First-principles data

r2SCAN meta-GGA predicts that EuPdSi3 [I4mm] has a nearest neighbours (Pd–Si) of 2.42 Å and a nearest neighbours (Eu–Si) of 3.17 Å. r2SCAN meta-GGA gives B$_6$Sc$_2$Ta [P6/mmm] a formation energy of -1.0 eV/atom. r2SCAN meta-GGA predicts that Ta4ZnB [P4/mcc] (remark: metallic, and in good metals electrons carry most of the heat) has a bulk over shear modulus of 1.67, a longitudinal sound speed of 5.13 km/s, a transverse sound speed of 2.96 km/s, a mean sound speed of 3.29 km/s, a Debye temperature of 397 K and a minimum lattice thermal conductivity of 1.0 W/(m K). r2SCAN+rVV10 predicts that Ag$_3$HfTe$_4$Tl [P$\bar{4}$3m] has a volume of 34 Å³/atom. r2SCAN+rVV10 gives cubic AsBr3Ra3 [Pm-3m, no. 221] a mean electron effective mass of 0.49 m_e. r2SCAN with spin–orbit coupling predicts that C$_8$H$_7$F$_3$O [P2$_1$2$_1$2$_1$] has a valence spin splitting of 0.00 meV and a conduction spin splitting of 0.00 meV. r2SCAN meta-GGA gives PdPtSi$_2$Y [P4/nmm] a resistivity times mean free path along worst axis of 21.2 ×10⁻¹⁶ Ω m². r2SCAN+rVV10 predicts that GaC$_4$N$_2$H$_4$I$_3$ [P$\bar{1}$] has an electrons per atom (filled shells, Ga 4s) of 1.0, a band centre from the valence band top (filled shells, Ga 4s) of -6.95 eV, an electrons per atom (filled shells, Ga 4p) of 1.6, a band centre from the valence band top (filled shells, Ga 4p) of -4.75 eV, an electrons per atom (filled shells, C 2p) of 2.5 and a band centre from the valence band top (filled shells, C 2p) of -5.45 eV. r2SCAN meta-GGA gives AlAuGaZr [Pmmm] a colour CIELAB (L*) of 76, a colour CIELAB (a*) of 2, a colour CIELAB (b*) of -1 and a colour CIELAB (C*) of 2. r2SCAN meta-GGA predicts that Al$_3$Hf$_3$Zn$_2$ [Cmcm] has a states at the Fermi level of 0.36 per eV per atom. r2SCAN meta-GGA predicts that Ti4ZnGaN2 [P-6m2] has a mean interband ε2 from 800 to 2500 nm of 40. r2SCAN with spin–orbit coupling predicts that Al$_2$RaS$_4$ [Cccm] has a valence spin splitting of 0.00 meV, a valence spin splitting coefficient α of 0.00 eV Å, a conduction spin splitting of 0.00 meV and a conduction spin splitting coefficient α of 0.00 eV Å. r2SCAN meta-GGA gives Pd$_4$PtSn$_{10}$ [R$\bar{3}$m] a shear modulus of 26.5 GPa, a Young's modulus of 72.6 GPa, a Poisson ratio of 0.37, a density of 8.83 g/cm³, a hydrostatic bulk modulus of 94.0 GPa and a universal anisotropy index of 0.01. HSE06 hybrid DFT predicts that BiO$_3$Tl$_3$ [P2$_1$/m] has a calculated band gap of 1.6 eV. r2SCAN+rVV10 gives KNpH2F8 [P-1] an electron density of states mass of 16 m_e, an effective density of conduction states at 300 K of 1.6e+21 per cm³, a distance to the next conduction band of its spin of 0.15 eV, a distance to the conduction bottom of the other spin of 0.50 eV, a hole density of states mass of 28 m_e and an effective density of valence states at 300 K of 3.7e+21 per cm³. r2SCAN meta-GGA predicts that IrPt$_3$Zn$_4$ [P4/mmm] has a states at the Fermi level per eV per atom of its element (Ir 5d) of 0.90, a states at the Fermi level per eV per atom of its element (Pt 5d) of 0.18 and a states at the Fermi level per eV per atom of its element (Zn 3d) of 0.013.